Simulation summary

crystal & space group & case & method & remark & WF [eV] & experiment \\
\hline
hexagonal AlCu(11-20) & P-6m2, hexagonal & d_slab = 8.3 Å & r2SCAN & - & 4.16 & - \\
CoNi3Si4 & - & (100)-oriented film, ~8 Å thick, indexed on the ordered crystal's axes, outermost Si replaced by Al & RPBE & - & 4.24 & - \\
orthorhombic MoFeP(100) & Pnma, orthorhombic & d_slab = 11.7 Å & LDA & doubtful & 5.04 & - \\
FeSi-type ZrSb(001) & - & d_slab = 11.2 Å & r2SCAN & - & 3.99 & - \\
TaNbGa6 & Cmme & (110) surface, 9.2 Å film & PBE & - & 4.25 & - \\
tetragonal LaC2 & I4/mmm & (110) surface, 13.8 Å film & PBE & - & 2.40 & - \\
Li & - & (0001)-oriented film, about 10 Å thick, with gold in place of the outermost lithium & r2SCAN & - & 4.41 & - \\
hexagonal SnGe(11-20) & P63/mmc, hexagonal & d_slab = 4.1 Å & LDA & - & 4.70 & - \\
rhombohedral Mn2STe(11-20) & R3m, rhombohedral & d_slab = 6.3 Å & PBEsol & - & 4.97 & - \\
tetragonal MnGaGe(001) & P4/nmm, tetragonal & d_slab = 5.9 Å & PBE & - & 4.73 & - \\
In2TeSe & - & (110)-oriented film, ≈9-Å-thick layer, film plane {100} in the underlying cubic frame, outermost In exchanged for Mn & PBE & doubtful & 4.27 & - \\
TaMo3Se8 & - & Mo-site Sb (SbMo) (site 2 of 3) in a sheet, 1-in-9 replacement & r2SCAN & - & 5.35 & - \\
Mn2SeTe & P4mm & sheet, 2 layers & rev-vdW-DF2 & doubtful & 4.25 & - \\
Zr3Si2 & - & (100) film, about 11 Å thick & PBEsol & - & 3.61 & - \\
Pd4Au3Ag2In3 & Imm2 & (010) surface, 12.6 Å film & vdW-DF-cx & - & 4.32 & - \\
Ag & R-3m & (0001) surface, 21.8 Å film & PBEsol & - & 4.58 & Ag (phase not stated): work function 4.3 eV (average of many determinations) \\